Relaxed structures from a DFT study of interstitial Cu at the Sb core of the 30° Shockley partial in GaSb (F-43m)

They can include metastable forms and reference structures, such as a clean host or a free molecule. Learned potentials proposed many of the starting structures, and made any amorphous part.

The defect in the dipole's cell (CuGa288Sb288, charge +1), relaxed in r2SCAN:
577
Lattice="23.1983 -21.2788 1.0439 21.9976 21.2788 -0.9209 0 0 17.3492" pbc="T T T"
Sb 13.518 10.178 -0.391
Ga 16.041 11.051 -0.253
Ga 31.08 11.089 -0.316
Sb 18.6 6.635 -0.203
Sb 26.132 6.631 -0.168
Ga 21.11 7.511 -0.168
Ga 28.627 7.515 -0.224
Sb 21.086 10.17 -0.182
Sb 28.596 10.17 -0.231
Ga 23.593 11.052 -0.177
Sb 16.069 13.717 -0.221
Ga 26.103 14.603 -0.172
Ga 18.661 3.977 -0.13
Ga 26.203 3.976 -0.107
Sb 23.601 13.712 -0.139
Ga 18.59 14.594 -0.149
Sb 18.657 17.253 -0.055
Sb 26.148 17.262 -0.086
Ga 16.348 0.438 0.035
Ga 21.177 18.152 -0.029
Sb 13.876 -0.468 0.121
Ga 23.832 0.433 0.05
Ga 14.008 -3.12 0.288
Ga 29.069 -3.097 0.265
Sb 31.695 -7.506 0.433
Sb 34.228 -3.881 0.434
Ga 11.582 -6.697 0.473
Ga 34.212 -6.568 0.535
Sb 11.551 -4.06 0.497
Sb 9.08 -7.554 0.637
Ga 6.649 -3.112 0.775
Ga 36.771 -3.041 0.93
Sb 6.776 -0.439 0.945
Ga 4.302 0.458 1.022
Sb 44.576 -0.459 1.196
Ga 42.105 0.447 1.261
Sb 4.58 3.111 1.304
Sb 36.933 -0.397 1.418
Ga 7.136 3.974 1.377
Sb 7.19 6.64 1.48
Ga 37.319 4.054 1.627
Sb 37.359 6.693 1.665
Ga 9.726 7.492 1.686
Sb 12.342 3.032 1.836
Sb 34.834 3.219 1.83
Ga 32.363 7.575 1.799
Sb 32.341 10.215 1.823
Ga 12.257 11.093 1.751
Ga 14.848 3.964 1.946
Sb 14.806 6.628 1.86
Sb 29.889 6.642 1.934
Sb 17.309 10.173 1.93
Ga 27.339 11.04 1.947
Ga 29.95 3.985 2.005
Sb 22.37 6.625 2.01
Ga 17.322 7.511 1.951
Ga 24.872 7.504 2.001
Sb 24.84 10.16 1.989
Ga 19.824 11.052 1.983
Sb 19.842 13.713 2.023
Sb 27.33 13.692 1.983
Ga 22.352 14.599 2.039
Sb 32.522 -0.438 2.129
Sb 19.935 3.09 2.061
Sb 27.465 3.091 2.064
Ga 22.438 3.968 2.074
Sb 22.41 17.259 2.132
Ga 24.919 18.16 2.106
Sb 25.134 -0.453 2.208
Ga 20.066 0.437 2.222
Ga 27.626 0.436 2.166
Sb 10.271 -0.676 2.271
Sb 17.57 -0.447 2.251
Ga 12.639 0.415 2.296
Sb 20.263 -18.166 2.388
Ga 22.767 -17.266 2.351
Sb 22.839 -14.61 2.437
Ga 25.35 -13.724 2.447
Ga 22.836 -6.641 2.441
Sb 22.773 -3.985 2.367
Ga 17.736 -3.099 2.385
Ga 25.277 -3.107 2.373
Ga 17.853 -13.707 2.499
Sb 17.858 -11.056 2.523
Sb 25.376 -11.065 2.477
Ga 20.357 -10.176 2.476
Ga 27.892 -10.19 2.522
Sb 20.334 -7.521 2.455
Sb 27.883 -7.529 2.494
Ga 15.306 -6.648 2.528
Sb 15.251 -3.994 2.466
Sb 30.356 -3.982 2.476
Ga 32.864 -3.056 2.53
Ga 12.842 -10.184 2.645
Ga 30.398 -6.642 2.575
Sb 32.945 -11.104 2.684
Sb 12.813 -7.534 2.657
Sb 35.477 -7.505 2.738
Ga 10.332 -3.237 2.734
Ga 34.808 0.706 2.667
Ga 7.823 -6.708 2.833
Sb 7.839 -4.072 2.909
Ga 38.008 -6.658 2.98
Sb 38.063 -3.995 3.074
Ga 40.61 -3.131 3.165
Sb 3.08 -0.449 3.199
Ga 8.078 0.458 3.155
Ga 0.597 0.454 3.279
Sb 40.879 -0.476 3.411
Ga 38.412 0.39 3.521
Sb 8.413 3.083 3.563
Sb 38.541 3.081 3.739
Ga 36.111 7.573 3.844
Ga 10.987 3.883 3.927
Sb 10.992 6.574 3.895
Sb 13.516 10.177 3.948
Ga 33.629 4.175 3.988
Sb 33.591 6.783 3.98
Ga 13.511 7.497 4.002
Ga 31.094 11.057 4.023
Sb 18.594 6.627 4.136
Ga 28.634 7.519 4.11
Sb 28.597 10.17 4.106
Ga 16.037 11.057 4.086
Sb 16.059 13.726 4.12
Sb 16.145 3.081 4.155
Sb 31.211 3.094 4.157
Ga 18.657 3.969 4.21
Ga 26.204 3.97 4.227
Sb 26.139 6.626 4.166
Ga 21.105 7.506 4.17
Sb 21.083 10.165 4.154
Ga 23.59 11.048 4.16
Sb 23.6 13.708 4.198
Ga 18.582 14.595 4.194
Ga 26.103 14.596 4.169
Ga 31.282 0.411 4.307
Sb 23.711 3.087 4.251
Sb 18.641 17.256 4.296
Sb 26.148 17.256 4.254
Ga 21.16 18.153 4.312
Sb 28.813 -0.455 4.387
Sb 21.379 -0.449 4.378
Ga 16.3 0.432 4.423
Ga 23.869 0.433 4.363
Sb 24.005 -18.161 4.513
Ga 26.53 -17.266 4.522
Sb 19.013 -3.988 4.55
Ga 21.506 -3.103 4.522
Sb 13.807 -0.475 4.536
Ga 19.021 -17.272 4.572
Sb 19.089 -14.615 4.649
Sb 26.604 -14.607 4.616
Ga 21.589 -13.725 4.611
Sb 21.607 -11.067 4.641
Ga 24.114 -10.184 4.64
Sb 24.096 -7.527 4.618
Ga 26.607 -6.652 4.647
Ga 19.075 -6.642 4.621
Sb 26.549 -3.995 4.564
Ga 14.006 -3.125 4.649
Ga 29.056 -3.101 4.607
Ga 29.13 -13.731 4.682
Sb 29.162 -11.064 4.705
Ga 16.605 -10.178 4.699
Sb 16.58 -7.528 4.68
Sb 14.113 -11.068 4.782
Ga 31.688 -10.183 4.825
Sb 31.7 -7.505 4.769
Sb 34.246 -3.883 4.767
Ga 11.566 -6.683 4.864
Ga 34.22 -6.569 4.868
Sb 11.542 -4.036 4.915
Sb 9.076 -7.576 4.981
Ga 6.657 -3.141 5.117
Ga 36.812 -3.084 5.246
Ga 34.891 0.702 5.18
Sb 6.833 -0.473 5.294
Ga 4.361 0.459 5.372
Sb 44.518 -0.456 5.549
Ga 42.035 0.448 5.638
Sb 4.587 3.116 5.643
Sb 37.171 -0.467 5.701
Ga 7.132 3.994 5.716
Sb 7.188 6.654 5.819
Ga 37.343 4.061 5.915
Sb 37.367 6.697 5.987
Ga 9.725 7.499 6.026
Sb 34.873 3.199 6.079
Ga 12.256 11.096 6.089
Sb 12.314 3.017 6.185
Sb 14.795 6.612 6.201
Ga 32.356 7.576 6.186
Sb 32.342 10.211 6.187
Ga 14.84 3.943 6.287
Ga 29.941 3.985 6.304
Sb 22.375 6.626 6.344
Sb 29.881 6.641 6.275
Ga 17.314 7.501 6.289
Ga 24.876 7.504 6.334
Sb 17.304 10.165 6.264
Sb 24.84 10.159 6.325
Ga 19.82 11.043 6.319
Ga 27.339 11.036 6.287
Sb 27.326 13.687 6.326
Sb 32.743 -0.381 6.413
Sb 19.947 3.091 6.395
Sb 27.458 3.089 6.403
Ga 22.447 3.97 6.41
Sb 19.84 13.704 6.357
Ga 22.35 14.593 6.374
Ga 24.911 18.156 6.439
Ga 20.13 0.44 6.533
Ga 27.579 0.434 6.543
Sb 22.405 17.252 6.463
Sb 17.654 -0.458 6.552
Sb 25.102 -0.457 6.563
Sb 20.25 -18.165 6.73
Ga 22.758 -17.265 6.691
Sb 22.771 -3.989 6.704
Ga 17.763 -3.112 6.717
Ga 25.272 -3.11 6.711
Ga 12.56 0.405 6.746
Sb 22.834 -14.608 6.775
Ga 17.859 -13.706 6.828
Ga 25.347 -13.719 6.784
Sb 25.376 -11.06 6.813
Ga 20.358 -10.177 6.812
Sb 20.333 -7.523 6.792
Sb 27.892 -7.518 6.831
Ga 22.834 -6.644 6.778
Sb 15.284 -4.016 6.797
Sb 30.379 -3.958 6.807
Sb 17.86 -11.057 6.857
Ga 27.895 -10.182 6.863
Ga 15.328 -6.668 6.86
Ga 30.411 -6.625 6.909
Ga 32.893 -3.017 6.852
Sb 32.944 -11.1 7.023
Ga 12.859 -10.24 6.971
Sb 12.853 -7.607 6.969
Sb 35.471 -7.503 7.08
Ga 7.822 -6.721 7.173
Ga 10.311 -3.262 7.159
Ga 38 -6.654 7.331
Sb 7.817 -4.082 7.27
Sb 38.042 -3.989 7.44
Ga 40.583 -3.116 7.513
Sb 3.066 -0.451 7.504
Ga 7.935 0.471 7.536
Ga 0.601 0.46 7.582
Sb 10.293 -0.674 7.78
Sb 40.758 -0.451 7.796
Ga 38.27 0.485 7.95
Sb 8.39 3.087 7.901
Sb 38.507 3.144 8.089
Sb 10.984 6.576 8.235
Ga 36.119 7.545 8.183
Ga 10.978 3.888 8.275
Ga 33.643 4.008 8.302
Sb 33.628 6.663 8.308
Ga 13.508 7.496 8.34
Sb 13.515 10.176 8.284
Sb 28.594 10.16 8.445
Ga 16.038 11.049 8.422
Ga 31.078 11.071 8.363
Sb 16.169 3.083 8.489
Sb 31.176 3.119 8.485
Ga 18.672 3.979 8.543
Sb 18.603 6.635 8.472
Sb 26.131 6.627 8.506
Ga 21.112 7.51 8.506
Ga 28.626 7.507 8.451
Sb 21.084 10.168 8.493
Ga 23.59 11.047 8.498
Sb 16.065 13.714 8.453
Sb 23.592 13.706 8.538
Ga 18.586 14.592 8.525
Ga 26.093 14.591 8.508
Ga 31.403 0.476 8.556
Sb 23.713 3.086 8.591
Ga 26.205 3.973 8.566
Sb 26.121 17.248 8.594
Sb 18.649 17.252 8.618
Ga 21.166 18.152 8.643
Sb 21.37 -0.452 8.728
Sb 28.91 -0.446 8.687
Ga 16.456 0.443 8.718
Ga 23.851 0.432 8.716
Sb 24.006 -18.158 8.847
Sb 14.011 -0.488 8.807
Ga 19.014 -17.267 8.915
Ga 26.528 -17.26 8.858
Sb 19.019 -3.995 8.892
Sb 26.557 -3.986 8.9
Ga 21.51 -3.106 8.862
Ga 29.068 -3.097 8.938
Sb 19.082 -14.609 8.99
Sb 26.602 -14.603 8.951
Ga 21.584 -13.722 8.95
Ga 29.13 -13.732 9.026
Sb 21.607 -11.064 8.979
Sb 29.161 -11.065 9.046
Ga 16.604 -10.193 9.038
Ga 24.114 -10.181 8.978
Sb 16.583 -7.542 9.023
Sb 24.101 -7.522 8.955
Ga 19.076 -6.65 8.962
Ga 26.612 -6.645 8.983
Ga 14.04 -3.151 8.973
Sb 14.112 -11.093 9.129
Sb 31.694 -7.503 9.109
Sb 34.227 -3.879 9.108
Ga 31.685 -10.181 9.164
Ga 11.614 -6.828 9.172
Ga 34.211 -6.566 9.209
Sb 11.627 -4.215 9.201
Sb 9.08 -7.576 9.319
Ga 6.613 -3.126 9.458
Ga 36.772 -3.039 9.604
Sb 6.642 -0.452 9.636
Ga 4.205 0.482 9.728
Sb 44.558 -0.458 9.86
Ga 42.091 0.45 9.929
Sb 4.567 3.123 9.988
Sb 36.935 -0.395 10.091
Ga 7.131 3.977 10.072
Sb 7.184 6.643 10.164
Ga 37.319 4.053 10.304
Sb 37.36 6.69 10.344
Ga 9.72 7.496 10.368
Ga 12.256 11.094 10.425
Sb 12.363 3.037 10.503
Sb 34.833 3.218 10.505
Sb 14.811 6.631 10.533
Ga 32.363 7.565 10.475
Sb 32.345 10.203 10.501
Ga 14.87 3.969 10.619
Sb 29.888 6.636 10.611
Ga 17.327 7.514 10.626
Sb 17.309 10.175 10.604
Ga 27.343 11.044 10.622
Sb 10.359 -0.68 10.734
Sb 19.95 3.093 10.734
Sb 27.464 3.089 10.739
Ga 22.448 3.974 10.746
Ga 29.949 3.98 10.681
Sb 22.377 6.629 10.683
Ga 24.877 7.508 10.675
Sb 24.844 10.163 10.663
Ga 19.823 11.051 10.658
Sb 19.836 13.712 10.698
Sb 27.336 13.696 10.658
Ga 22.345 14.596 10.715
Sb 32.521 -0.437 10.805
Ga 27.625 0.434 10.843
Sb 22.392 17.254 10.807
Ga 24.895 18.155 10.782
Sb 17.668 -0.456 10.913
Sb 25.133 -0.453 10.886
Ga 12.746 0.427 10.932
Ga 20.137 0.443 10.89
Ga 22.759 -17.262 11.025
Sb 22.776 -3.986 11.044
Ga 25.278 -3.107 11.049
Sb 20.256 -18.165 11.062
Sb 22.834 -14.607 11.112
Ga 25.346 -13.721 11.121
Sb 20.336 -7.523 11.133
Ga 22.837 -6.642 11.117
Sb 15.291 -4.018 11.14
Ga 17.769 -3.111 11.057
Ga 17.853 -13.709 11.175
Sb 17.859 -11.059 11.201
Sb 25.372 -11.062 11.152
Ga 20.358 -10.178 11.152
Ga 27.889 -10.186 11.202
Sb 27.881 -7.526 11.171
Ga 15.331 -6.671 11.199
Sb 30.354 -3.98 11.151
Ga 32.863 -3.055 11.205
Ga 12.864 -10.25 11.324
Sb 12.861 -7.618 11.337
Ga 30.396 -6.64 11.251
Ga 10.359 -3.276 11.327
Ga 34.808 0.706 11.343
Sb 32.942 -11.101 11.36
Sb 35.475 -7.504 11.413
Ga 7.831 -6.697 11.507
Sb 7.845 -4.054 11.58
Ga 38.007 -6.657 11.655
Sb 38.062 -3.994 11.748
Ga 8.07 0.426 11.731
Ga 40.607 -3.13 11.84
Sb 3.002 -0.453 11.88
Ga 0.539 0.461 11.955
Sb 40.878 -0.475 12.087
Ga 38.411 0.391 12.197
Sb 8.443 3.05 12.225
Sb 38.539 3.081 12.418
Ga 36.115 7.564 12.531
Ga 11.015 3.877 12.607
Sb 10.997 6.569 12.565
Sb 13.517 10.179 12.621
Ga 33.629 4.173 12.665
Sb 33.593 6.781 12.658
Ga 13.515 7.499 12.674
Ga 31.095 11.062 12.694
Sb 16.167 3.092 12.827
Sb 31.211 3.093 12.834
Sb 18.604 6.636 12.809
Sb 26.141 6.628 12.842
Ga 21.112 7.512 12.844
Ga 28.635 7.52 12.785
Sb 21.087 10.17 12.829
Sb 28.6 10.172 12.78
Ga 16.038 11.059 12.761
Ga 23.593 11.052 12.835
Sb 16.058 13.727 12.795
Ga 26.103 14.6 12.84
Sb 23.713 3.089 12.928
Ga 18.672 3.98 12.881
Ga 26.204 3.971 12.903
Sb 23.601 13.711 12.872
Ga 18.581 14.596 12.87
Sb 26.146 17.257 12.919
Ga 16.398 0.446 13.045
Ga 23.876 0.435 13.048
Ga 31.279 0.41 12.985
Sb 18.638 17.256 12.972
Ga 21.156 18.153 12.991
Sb 13.938 -0.465 13.141
Sb 28.809 -0.454 13.066
Sb 21.388 -0.447 13.072
Sb 23.993 -18.158 13.189
Ga 19.019 -17.271 13.249
Ga 26.518 -17.257 13.203
Sb 19.021 -3.989 13.235
Sb 26.547 -3.993 13.242
Ga 21.512 -3.101 13.202
Sb 19.087 -14.614 13.328
Sb 26.598 -14.601 13.293
Ga 21.587 -13.724 13.289
Sb 21.605 -11.065 13.32
Ga 24.112 -10.183 13.318
Sb 24.095 -7.525 13.296
Ga 19.079 -6.643 13.302
Ga 26.605 -6.65 13.324
Ga 14.027 -3.123 13.294
Ga 29.055 -3.1 13.284
Ga 29.127 -13.732 13.366
Sb 29.161 -11.065 13.383
Ga 16.608 -10.18 13.379
Sb 16.586 -7.53 13.366
Sb 31.699 -7.504 13.444
Sb 34.245 -3.883 13.442
Sb 14.121 -11.081 13.48
Ga 31.686 -10.182 13.502
Ga 11.592 -6.716 13.491
Ga 34.219 -6.569 13.543
Sb 11.574 -4.076 13.521
Sb 9.088 -7.571 13.649
Ga 6.645 -3.115 13.782
Ga 36.812 -3.085 13.922
Sb 6.777 -0.443 13.92
Ga 34.893 0.7 13.857
Ga 4.308 0.466 14.016
Sb 44.503 -0.456 14.238
Ga 42.023 0.448 14.321
Sb 4.583 3.115 14.312
Sb 37.174 -0.467 14.379
Ga 7.147 3.958 14.385
Sb 7.195 6.629 14.488
Ga 37.344 4.06 14.597
Sb 10.237 -0.613 14.71
Sb 37.368 6.696 14.676
Ga 9.728 7.49 14.698
Sb 12.357 3.023 14.847
Sb 34.874 3.198 14.756
Ga 12.256 11.094 14.763
Sb 14.809 6.63 14.87
Ga 32.357 7.582 14.86
Sb 17.311 10.174 14.938
Sb 32.342 10.219 14.861
Ga 14.857 3.966 14.958
Ga 29.941 3.988 14.98
Sb 22.377 6.63 15.02
Sb 29.882 6.645 14.95
Ga 17.325 7.513 14.961
Ga 24.878 7.509 15.009
Sb 24.845 10.165 14.999
Ga 19.826 11.049 14.994
Ga 27.344 11.048 14.959
Sb 19.845 13.709 15.032
Sb 27.338 13.702 14.994
Ga 22.354 14.597 15.049
Sb 32.744 -0.381 15.088
Sb 19.945 3.094 15.073
Sb 27.458 3.091 15.08
Ga 22.446 3.973 15.086
Sb 22.413 17.255 15.137
Ga 24.92 18.158 15.111
Sb 17.632 -0.448 15.242
Ga 20.114 0.442 15.221
Ga 27.576 0.436 15.224
Sb 25.098 -0.455 15.25
Ga 12.604 0.388 15.274
Sb 20.246 -18.166 15.407
Ga 22.754 -17.264 15.369
Sb 22.769 -3.986 15.387
Ga 17.754 -3.102 15.391
Ga 25.271 -3.108 15.39
Sb 22.833 -14.608 15.452
Ga 17.859 -13.703 15.508
Ga 25.344 -13.718 15.462
Sb 17.859 -11.054 15.541
Sb 25.376 -11.059 15.49
Ga 20.357 -10.174 15.493
Ga 27.894 -10.181 15.539
Sb 20.331 -7.52 15.476
Sb 27.892 -7.518 15.506
Ga 15.32 -6.653 15.534
Ga 22.832 -6.642 15.458
Sb 15.271 -3.999 15.471
Sb 30.379 -3.959 15.483
Ga 32.893 -3.018 15.527
Ga 30.411 -6.625 15.585
Sb 32.945 -11.106 15.695
Ga 12.854 -10.212 15.654
Sb 12.839 -7.572 15.651
Ga 10.313 -3.122 15.694
Sb 35.471 -7.505 15.755
Ga 7.833 -6.691 15.837
Sb 7.843 -4.047 15.918
Ga 38 -6.655 16.006
Sb 38.043 -3.99 16.116
Ga 8.098 0.448 16.125
Ga 40.584 -3.118 16.191
Sb 3.077 -0.451 16.179
Ga 0.609 0.457 16.264
Sb 40.759 -0.453 16.481
Ga 38.271 0.481 16.63
Sb 8.424 3.07 16.57
Sb 38.51 3.14 16.767
Ga 10.999 3.88 16.934
Sb 10.997 6.571 16.904
Ga 36.113 7.564 16.864
Ga 33.644 4.012 16.977
Sb 33.627 6.669 16.983
Ga 13.514 7.5 17.012
Cu 9.921 -0.881 17.173
Ga 31.406 0.478 17.23
Sb 16.155 3.088 17.164
Sb 31.177 3.122 17.159
Sb 23.709 3.088 17.268
Sb 21.343 -0.448 17.42
Sb 28.913 -0.445 17.362
Sb 24.011 -18.16 17.52
Ga 26.534 -17.262 17.532
Ga 21.496 -3.102 17.541
Ga 19.016 -17.268 17.593
Sb 26.606 -14.605 17.626
Ga 21.586 -13.723 17.628
Sb 24.102 -7.522 17.631
Ga 19.064 -6.64 17.641
Sb 19.001 -3.984 17.573
Sb 26.558 -3.985 17.575
Sb 19.084 -14.61 17.667
Ga 29.136 -13.74 17.692
Sb 21.609 -11.064 17.656
Sb 29.164 -11.071 17.716
Ga 16.597 -10.179 17.716
Ga 24.115 -10.181 17.655
Sb 16.567 -7.526 17.704
Ga 26.613 -6.644 17.658
Sb 14.101 -11.066 17.814
Ga 31.687 -10.186 17.836
